| formula | case | method | remark | result |
|---|---|---|---|---|
| clean TiN (100) facet | reaction C5H7N2* + H2 → IMe + H* at a full inhibitor layer of 1,3-dimethylimidazol-2-ylidene (bound by IMe → C5H7N2* + ½ H2; 3.4 per nm²), 1.78 nm² surface unit cell, gas-phase pressure of 10 Pa | transition-state theory on rev-vdW-DF2//r2SCAN+rVV10 | r2SCAN+rVV10 missed its lab check on layers' densities and losses; a higher saddle may lie on the way | Arrhenius activation energy of the reaction from the adsorbed state at 250 °C 0.90 eV; log10(k/s⁻¹) from the adsorbed state at 250 °C 1.6; log10 of the back-reaction rate constant in s⁻¹ at 250 °C 7.3; log10 of the reaction probability per surface collision at 250 °C -13.3 |
| clean Cu(111) surface | bis(ethylcyclopentadienyl)ruthenium adsorbed on a full inhibitor layer of 1,2-ethanedithiol (bound by ethanedithiol → C2H5S2* + ½ H2; 6.1 per nm²), slab cell with a surface area of 1.48 nm² | r2SCAN+rVV10 | - | minimum interatomic distance between C of the adsorbed molecule and H of the inhibitor layer 2.44 Å; elevation of the precursor's Ru above the highest non-hydrogen atom of the undisturbed layer 3.6 Å; net Bader charge of the adsorbed molecule 0.00 e |
| clean W(110) surface | (cyclopentadienyl)tris(dimethylamido)zirconium adsorbed on a full inhibitor layer of aniline (bound by aniline → C6H6N* + ½ H2; 2.7 per nm²), less one molecule per cell,, slab cell with a surface area of 1.48 nm² | transition-state theory on rev-vdW-DF2//r2SCAN+rVV10 | not checked against measurements; with estimated vibrations | activation energy for molecular desorption from the Arrhenius equation at 250 °C 1.53 eV; 150 °C rate constant for desorption as the intact molecule, as log10(k/s⁻¹) 5.9; 250 °C rate constant for desorption as the intact molecule, as log10(k/s⁻¹) 9.4; 350 °C rate constant for desorption as the intact molecule, as log10(k/s⁻¹) 11.8 |
| clean Ru(0001) surface | reaction Ru(tmm)(CO)3 → Ru(tmm)(CO)2* + CO* (Ru(tmm)(CO)3 = tricarbonyl(trimethylenemethane)ruthenium) at a full inhibitor layer of imidazole (bound by imidazole → C3H3N2* + ½ H2; 4.4 per nm²), slab cell with a surface area of 1.57 nm² | r2SCAN+rVV10 | not checked against measurements; the inhibitors move aside, over an unknown barrier | energy of the adsorbed products relative to the separated reactants -0.42 eV |
| Cu2O(100) with 5.6×10¹⁴ cm⁻² bridging OH (copper native oxide model) | HfCl4 adsorbed on a full inhibitor layer of acetylacetone (enol) (bound by Hacac + OH* → C5H7O2* + H2O; 2.8 per nm²), less one molecule per cell,, slab cell with a surface area of 1.43 nm² | rev-vdW-DF2//r2SCAN+rVV10 | not checked against measurements | E_ads of the molecule (negative = bound) -1.54 eV |
| amorphous HfO2 surface bearing 6.7 OH groups per nm² | reaction [C3H7O]* + HfCl4 → Cl* + [C3H7O]HfCl3 at a full inhibitor layer of isopropanol (bound by iPrOH + OH* → C3H7O* + H2O; 5.0 per nm²), slab cell with a surface area of 1.19 nm² | optB88-vdW//r2SCAN+rVV10 | not checked against measurements; one patch of a glass that a learned potential made; other bonds change too; the top may be a constrained point on the way into the layer | apparent activation energy relative to the separated reactants 0.43 eV |
| (110) face of molybdenum with a half monolayer of atomic oxygen adsorbed in threefold hollow positions (2×1 periodicity) | reaction HfCp(NMe2)3 → Hf(C5H5)(NMe2)2* + NMe2* (HfCp(NMe2)3 = (cyclopentadienyl)tris(dimethylamido)hafnium), slab cell with a surface area of 1.12 nm² | r2SCAN+rVV10 | crowded by its periodic images | transition-state Bader charge of the reacting Mo atom 0.70 e; transition-state Bader charge of the reacting Hf atom 2.47 e; transition-state Bader charge of the reacting N atom -1.19 e |
| amorphous SiO2 with 4.1 OH per nm² | reaction O-H* + Mo(MeCp)(CO)2(NO) → O-Mo(CO)2(NO)* + MeCpH (Mo(MeCp)(CO)2(NO) = dicarbonyl(methylcyclopentadienyl)(nitrosyl)molybdenum) at a full inhibitor layer of (dimethylamino)trimethylsilane (bound by SiMe3(NMe2) + H* → SiC3H9* + C2H7N; 2.8 per nm²), less one molecule per cell,, 1.45 nm² cell, gas at 10 Pa | transition-state theory on optB88-vdW//r2SCAN+rVV10 | not checked against measurements; from a constrained structure, not a true saddle; includes a rearrangement of the surface; one patch of a glass that a learned potential made; the slab has a lower form; with estimated vibrations | log10 of the back-reaction rate constant in s⁻¹ at 250 °C 9.2 |
| a-Si3N4 with 4.3 NH2/nm² and 4.3 NH/nm² | tricarbonyl(trimethylenemethane)ruthenium adsorbed on a full inhibitor layer of 1,2-ethanedithiol (bound by ethanedithiol + NH2* → C2H5S2* + NH3; 3.4 per nm²), less one molecule per cell,, slab cell with a surface area of 1.16 nm² | transition-state theory on HSE06-D3(BJ)//r2SCAN+rVV10 | not checked against measurements; one patch of a glass that a learned potential made; the reference layer relaxed to a lower form; the slab has a lower form; with estimated vibrations | activation energy for molecular desorption from the Arrhenius equation at 250 °C 0.72 eV; 150 °C rate constant for desorption as the intact molecule, as log10(k/s⁻¹) 8.9; 250 °C rate constant for desorption as the intact molecule, as log10(k/s⁻¹) 10.6; 350 °C rate constant for desorption as the intact molecule, as log10(k/s⁻¹) 11.7 |
| clean NiSi(010) (Pnma setting, b the shortest axis) | MoO2Cl2 adsorbed on a full inhibitor layer of butanethiol (bound by BuSH → C4H9S* + H*; 4.4 per nm²), less one molecule per cell,, slab cell with a surface area of 1.13 nm² | transition-state theory on r2SCAN+rVV10 | not checked against measurements; it binds more strongly between the inhibitors; the reference layer relaxed to a lower form; the slab has a lower form; with estimated vibrations | activation energy for molecular desorption from the Arrhenius equation at 400 °C 0.54 eV; log10(A_des / s⁻¹) for molecular desorption at 400 °C 16.4; 250 °C rate constant for desorption as the intact molecule, as log10(k/s⁻¹) 11.2; 400 °C rate constant for desorption as the intact molecule, as log10(k/s⁻¹) 12.4; 550 °C rate constant for desorption as the intact molecule, as log10(k/s⁻¹) 13.1 |
| amorphous Al2O3 surface bearing 7.2 OH groups per nm² | reaction O-H* + InCp → O-In* + CpH (InCp = (cyclopentadienyl)indium) at a full inhibitor layer of (dimethylamino)trimethylsilane (bound by SiMe3(NMe2) + H* → SiC3H9* + C2H7N; 2.7 per nm²), less one molecule per cell,, slab cell with a surface area of 1.11 nm² | rev-vdW-DF2//r2SCAN+rVV10 | not checked against measurements; one patch of a glass that a learned potential made; the slab has a lower form | apparent activation energy relative to the separated reactants -0.01 eV; activation energy from the adsorbed state 0.75 eV; inhibitor-induced shift in transition-state energy (inhibited minus uninhibited surface, each at its best site) 0.03 eV; energy of the adsorbed products relative to the separated reactants -1.09 eV; ΔEr for non-interacting reactants going to non-interacting products -0.56 eV |
| H-covered Si0.5Ge0.5(100)-(2×1) in which both atoms of every dimer carry one H each | reaction Ge-H* + B2H6 → Ge-B2H5* + H2, 1.22 nm² surface unit cell, gas-phase pressure of 10 Pa | transition-state theory on optB88-vdW//r2SCAN+rVV10 | r2SCAN+rVV10 missed its lab check on sticking probabilities; one random arrangement of the alloy; other bonds change too | log10 of the site-normalised net rate (s⁻¹) at 150 °C, parallel reactions not considered -10.5; log10 of the site-normalised net rate (s⁻¹) at 250 °C, parallel reactions not considered -8.1; log10 of the site-normalised net rate (s⁻¹) at 350 °C, parallel reactions not considered -6.5; log10 of the site-normalised net rate (s⁻¹) at 450 °C, parallel reactions not considered -5.2 |
| clean C54-TiSi2(001) surface | reaction Hf(MeCp)2Me2 → Hf(MeCp)2Me* + Me* (Hf(MeCp)2Me2 = dimethylbis(methylcyclopentadienyl)hafnium), slab cell with a surface area of 1.57 nm² | rev-vdW-DF2//r2SCAN+rVV10 | r2SCAN+rVV10 missed its lab check on barriers; its electronic state is in doubt; the saddle may be that of another motion; the slab has a lower form | apparent activation energy relative to the separated reactants -1.17 eV |
| clean Co(0001) surface | reaction RuCp2 → C10H9Ru* + H* (by C-H scission; RuCp2 = bis(cyclopentadienyl)ruthenium), 0.84 nm² surface unit cell, gas-phase pressure of 10 Pa | transition-state theory on rev-vdW-DF2//r2SCAN+rVV10 | this method missed its lab check on sticking probabilities; a higher saddle may lie on the way; assumes that the H is carried off; crowded by its periodic images; the adsorbed molecule has a nearly broken bond; with estimated vibrations | log10 of the site-normalised net rate (s⁻¹) at 150 °C, parallel reactions not considered 4.2; log10 of the site-normalised net rate (s⁻¹) at 250 °C, parallel reactions not considered 4.2; log10 of the site-normalised net rate (s⁻¹) at 350 °C, parallel reactions not considered 4.1; log10 of the site-normalised net rate (s⁻¹) at 450 °C, parallel reactions not considered 4.1 |
| wurtzite CoO(0001) with 5.7 bridging OH per nm² (a model of cobalt's native oxide) | reaction O-H* + Ru(tmm)(CO)3 → O-Ru(CO)3(tmm·H)* (Ru(tmm)(CO)3 = tricarbonyl(trimethylenemethane)ruthenium) at a full inhibitor layer of ethanol (bound by EtOH + OH* → C2H5O* + H2O; 5.7 per nm²), less one molecule per cell,, 1.40 nm² cell, gas at 10 Pa | transition-state theory on rev-vdW-DF2//r2SCAN+rVV10 | not checked against measurements; a higher saddle may lie on the way; from a constrained structure, not a true saddle; the constraint may raise the top; this method nearly closes the oxide's gap; with estimated vibrations | log10(k/s⁻¹) from the adsorbed state at 250 °C -12.4 |